Compound & Case & Functional & Ground-state q$_{Bader}$(Hf) [e] & Change in Hf Bader charge relative to the perfect crystal [e] \\
\hline
monoclinic HfO$_{2}$ & S atom occupying an O lattice site adjacent to a F interstitial, charge -1, on the O site with 3 Hf at 2.04 to 2.14 Å, atom: Hf with 6 O at 2.04 to 2.38 Å, 1 F at 2.14 Å and 1 S at 2.41 Å, 2.1 Å from the defect & r2SCAN meta-GGA & 2.57 & -0.08 \\